DFT results

When the (112) face of molybdenum nitride Mo4N3 (space group #139) is calculated with r²SCAN (remark: perhaps lowered by a distortion), the surface energy σ is 1.25 J/m².
When the (01-12) face of strontium lead nickel oxide Sr3PbNiO6 (space group #167) is calculated with r²SCAN, the surface energy σ is 0.58 J/m².
When the (11-22) face of EuGe2-type SrGe2 is calculated with r²SCAN, the surface energy σ is 0.62 J/m².
When the (111) face of HgCu2GeTe3Se (space group #8) is calculated with r2SCAN+rVV10, the surface energy σ is 0.49 J/m².
When the (001) surface of TeS4O14 (space group P21/c) is calculated with r2SCAN+rVV10, the surface energy σ is 0.25 J/m².
When the (010) face of CrB-type NiZr (no spin) is calculated with r²SCAN, the surface energy σ is 1.64 J/m².
We ran r²SCAN on the (110) surface of Cu3TaSe2S2 (space group Cmm2) (remark: may be polar) and found that its surface energy σ is 0.67 J/m².
We ran PBEsol on the (110) face of Sc-Ru-Al compound Sc6Ru7Al16 (space group #225) and found that its surface energy σ is 1.85 J/m².
We ran r2SCAN+rVV10 on the (51-2) face of La-Ni-Ga compound La3Ni4Ga7 (space group #12) (no spin) and found that its surface energy σ is 1.24 J/m².
When the (10-11) face of sodium zinc arsenide NaZn4As3 (space group #166) is calculated with r²SCAN, the surface energy σ is 0.48 J/m².
When the (010) face of hafnium titanium nitride HfTi3N2 (space group #38) is calculated with r2SCAN+rVV10, the surface energy σ is 2.61 J/m².
We ran r²SCAN on the (20-23) face of zirconium titanium nitride ZrTi2N (space group #194) and found that its surface energy σ is 1.97 J/m².
We ran r²SCAN on the (212) face of Mn-Fe compound MnFe3 (space group #123) and found that its surface energy σ is 2.39 J/m².
We ran r²SCAN on the (10-12) face of Er-Pt compound Er5Pt3 (space group #193) and found that its surface energy σ is 1.01 J/m².
When the (10-11) face of beta-MoB2 is calculated with r²SCAN, the surface energy σ is 2.86 J/m².
We ran r²SCAN on the (1-31) surface of Zr15TiO32 (space group P1) and found that its surface energy σ is 1.33 J/m².